Pd3Be (Cmcm), geometry optimized at the r²SCAN level, axis convention a < c < b by PBEsol + Boltzmann transport with a constant relaxation time (remark: the same calculation in r2SCAN missed its lab check on Hall coefficients for a constant mean free path) -> ordinary RH (B ∥ a, B → 0, 295 K) -1.89 ×10⁻¹⁰ m³/C, ordinary RH at 295 K (H ∥ b, low-field limit, negative if electron-like) -2.62 ×10⁻¹⁰ m³/C, low-field ordinary RH (295 K, H ∥ c) -1.56 ×10⁻¹⁰ m³/C, ordinary ⟨RH⟩ (295 K, B → 0, orientation average) -2.02 ×10⁻¹⁰ m³/C
rock-salt SnSb (Fm-3m) by PBEsol + Boltzmann transport with electron-phonon scattering (remark: the same calculation in r2SCAN missed its lab check on Hall coefficients for a constant mean free path; without dispersion, so weakly bound layers or chains may lie too far apart) -> ordinary Hall coefficient R0 in the weak-field limit at 295 K (negative for electron-like carriers) -1.14 ×10⁻¹⁰ m³/C, Hall mobility limited by electron-phonon scattering at T = 295 K 12 cm²/(V s)